Simulation summary

Q: What does ωB97M-V/SMD//B3LYP-D4 give for the first transition state in the aqueous cleavage of the B-O bond of [B(OH)3-OSiH3]⁻ (a cluster model of borosilicate glass) by HF (3 further explicit waters, etchant at 1 mol/L, dissociative path; at this point: B-O breaks)?
A: The Wiberg index of the scissile B–O bond to the leaving group is 0.35, the intrinsic atomic orbital (IAO) charge on the B center is 0.91 e and the partial charge on the leaving oxygen from intrinsic atomic orbital analysis is -0.84 e.